HSE06 hybrid DFT gives BaPdS2 (#63) (-1% equibiaxial strain in (001)) a calculated E_gap of 1.58 eV.
HSE06 hybrid DFT predicts that Ba4AsTe2I (#139) (in the Ba4SbTe2I lattice) has a calculated E_g^dir of 1.558 eV and a direction-averaged hole mass m_h (harmonic mean) of 0.574 m_e.
DFT (PBEsol) predicts that MgLi4P2 (P42/mnm) has a formation energy from the elements of -0.63 eV per atom.
HSE06 hybrid DFT predicts that Ba6CdAu (#139) has a calculated E_gap of 0.00 eV.
HSEsol predicts that ScIr2Cd (#225) (in the ScIr2In lattice) has a calculated E_gap of 0.00 eV.
PET-OMat-S (machine-learned potential) predicts that GdAu2Mg (Fm-3m) has a longitudinal sound velocity v_l (polycrystalline) of 2.818 km s⁻¹, a S-wave velocity of the polycrystalline material of 0.960 km s⁻¹ and a Debye characteristic temperature from elastic data of 117.1 K.
BEEF-vdW gives Ti2CrSi6 (C222) a density of states within about 0.2 eV of the Fermi energy of 0.365 states/eV per atom.
PET-MAD-S 1.6 (machine-learned potential) gives Ag2HgSnS2Te2 (#5) a lowest zone-center optical phonon frequency (negative if imaginary) of 25.20 cm-1.
revTPSS gives TiPdGe (Pnma) a density of states within about 0.4 eV of the Fermi energy of 0.455 states/eV per atom.
HSE06 hybrid DFT predicts that Fe2Ga2Se5 (#164) (remark: not the ground state) has a total magnetic moment per atom of 0.89 Bohr magnetons per atom.
LDA+SOC predicts that Hf2SnS5Se (P3m1) has a calculated E_g^dir of 1.065 eV.
rVV10 gives C4H20B4F2N2O6 (#2) (at 3 GPa) (remark: doubtful) a direction-averaged hole mass m_h (harmonic mean) of 5.439 m_e.